{"formula": "TaBiCa2O6", "sg": "No. 87", "case": "under an applied pressure of 4 GPa", "xc": "DFT-LDA", "volumetric strain [%]": -2.540}
{"formula": "Ge4Si5C3", "sg": "No. 156", "case": "under an applied pressure of 4 GPa", "xc": "r2SCAN+D3(BJ)", "volumetric strain [%]": -3.713}